First-principles data

When the elementary step HCOOH* → COOH* + H* on PF3-covered Mo(110) with 3.6 preadsorbed PF3 per nm² (slab area 1.12 × 10⁻¹⁴ cm² per cell) is calculated with rev-vdW-DF2, the C–H distance in the transition state, breaking bond is 1.45 Å, the absolute value of the transition-state imaginary frequency, frozen slab is 634 1/cm, the net atomic Bader charges summed over the adsorbate in the transition state is -0.87 e and the ΔZPE‡ (forward) is -0.16 eV.